formula  method  most negative segregation energy [eV]  solute relaxation volume [Å³]
Au in Pt at 900 K  r²SCAN  -0.383  1.98
Pt host with H solute at T = 750 K  r²SCAN  -0.618  4.03